Boltzmann equation in r2SCAN+rVV10, with V's mass set to 24.3 predicts that Mg3S4V (R-3m, #166) (temperature: 300, mass of: V, mass: 24.3) has a mean fractional linewidth ⟨Γ/ω⟩ at T = 300 K from the phonon BTE (r2SCAN, one element assigned a different mass) of 1.05 %, an off-diagonal share of the phonon thermal conductivity at 300 K from r2SCAN Boltzmann transport with one atomic species assigned a different mass of 4.28 %, a r2SCAN BTE 4ph share of heat-carrying phonon scattering at T = 300 K with mass substitution on one element of 18.1 % and a phonon mean free path at 50% cumulative lattice thermal conductivity at 300 K (BTE, r2SCAN, one element's mass changed) of 17.2 nm.

Boltzmann equation in r2SCAN, with Ga's mass set to 76.3 gives Al3Ga3Os4Ru5Si9 (P-1, #2) (temperature: 300, mass of: Ga, mass: 76.3) a mean fractional linewidth ⟨Γ/ω⟩ at T = 300 K from the phonon BTE (r2SCAN, one element assigned a different mass) of 1.08 %, an off-diagonal share of the phonon thermal conductivity at 300 K from r2SCAN Boltzmann transport with one atomic species assigned a different mass of 8.97 %, a r2SCAN BTE 4ph share of heat-carrying phonon scattering at T = 300 K with mass substitution on one element of 5.2 % and a phonon mean free path at 50% cumulative lattice thermal conductivity at 300 K (BTE, r2SCAN, one element's mass changed) of 69.7 nm.

Boltzmann equation in r2SCAN, with Ca's mass set to 87.6 predicts that CaCo2N2Sr (P4/mmm, #123) (temperature: 300, mass of: Ca, mass: 87.6) has a mean fractional linewidth ⟨Γ/ω⟩ at T = 300 K from the phonon BTE (r2SCAN, one element assigned a different mass) of 1.26 %, an off-diagonal share of the phonon thermal conductivity at 300 K from r2SCAN Boltzmann transport with one atomic species assigned a different mass of 0.85 %, a r2SCAN BTE 4ph share of heat-carrying phonon scattering at T = 300 K with mass substitution on one element of 15.8 % and a phonon mean free path at 50% cumulative lattice thermal conductivity at 300 K (BTE, r2SCAN, one element's mass changed) of 31.9 nm.

Boltzmann equation in r2SCAN, with Mn's mass set to 47.9 gives MnGe3O8 (Cmmm) (temperature: 300, mass of: Mn, mass: 47.9) a mean fractional linewidth ⟨Γ/ω⟩ at T = 300 K from the phonon BTE (r2SCAN, one element assigned a different mass) of 0.83 %, an off-diagonal share of the phonon thermal conductivity at 300 K from r2SCAN Boltzmann transport with one atomic species assigned a different mass of 1.28 %, a r2SCAN BTE 4ph share of heat-carrying phonon scattering at T = 300 K with mass substitution on one element of 2.6 % and a phonon mean free path at 50% cumulative lattice thermal conductivity at 300 K (BTE, r2SCAN, one element's mass changed) of 75.6 nm.

Boltzmann equation in r2SCAN, with Li's mass set to 1 predicts that Li2NiO4Sn (P2/m, #10) (temperature: 300, grain: 20, mass of: Li, mass: 1.0) has a mean fractional linewidth ⟨Γ/ω⟩ at T = 300 K from the phonon BTE (r2SCAN, one element assigned a different mass) of 6.50 %, an off-diagonal share of the phonon thermal conductivity at 300 K from r2SCAN Boltzmann transport with one atomic species assigned a different mass of 8.56 %, a r2SCAN BTE 4ph share of heat-carrying phonon scattering at T = 300 K with mass substitution on one element of 21.5 % and a phonon mean free path at 50% cumulative lattice thermal conductivity at 300 K (BTE, r2SCAN, one element's mass changed) of 12.3 nm.

Boltzmann equation in r2SCAN, with S's mass set to 79 gives CeTa3S6 (P6322) (temperature: 300, mass of: S, mass: 79.0) a mean fractional linewidth ⟨Γ/ω⟩ at T = 300 K from the phonon BTE (r2SCAN, one element assigned a different mass) of 0.49 %, an off-diagonal share of the phonon thermal conductivity at 300 K from r2SCAN Boltzmann transport with one atomic species assigned a different mass of 1.54 %, a r2SCAN BTE 4ph share of heat-carrying phonon scattering at T = 300 K with mass substitution on one element of 3.0 % and a phonon mean free path at 50% cumulative lattice thermal conductivity at 300 K (BTE, r2SCAN, one element's mass changed) of 58.6 nm.

Boltzmann equation in r2SCAN+rVV10, with Au's mass set to 107.9 predicts that AlAuTe2 (I-42d, #122) (temperature: 300, mass of: Au, mass: 107.9) has a mean fractional linewidth ⟨Γ/ω⟩ at T = 300 K from the phonon BTE (r2SCAN, one element assigned a different mass) of 13.2 %.

Boltzmann equation in r2SCAN+rVV10, with Zn's mass set to 112.4 gives AsCdIZn (Pna21, #33) (temperature: 300, mass of: Zn, mass: 112.4) a mean fractional linewidth ⟨Γ/ω⟩ at T = 300 K from the phonon BTE (r2SCAN, one element assigned a different mass) of 8.90 %.

Boltzmann equation in r2SCAN+rVV10, with Si's mass set to 72.6 predicts that Cs2HgSiTe4 (Fddd) (temperature: 300, mass of: Si, mass: 72.6) has a mean fractional linewidth ⟨Γ/ω⟩ at T = 300 K from the phonon BTE (r2SCAN, one element assigned a different mass) of 10.4 %.

Boltzmann equation in r2SCAN+rVV10, with Mg's mass set to 50.9 predicts that MgS2V (R-3m, #166) (temperature: 300, mass of: Mg, mass: 50.9) has a mean fractional linewidth ⟨Γ/ω⟩ at T = 300 K from the phonon BTE (r2SCAN, one element assigned a different mass) of 1.44 %, an off-diagonal share of the phonon thermal conductivity at 300 K from r2SCAN Boltzmann transport with one atomic species assigned a different mass of 2.21 %, a r2SCAN BTE 4ph share of heat-carrying phonon scattering at T = 300 K with mass substitution on one element of 12.2 % and a phonon mean free path at 50% cumulative lattice thermal conductivity at 300 K (BTE, r2SCAN, one element's mass changed) of 22.2 nm.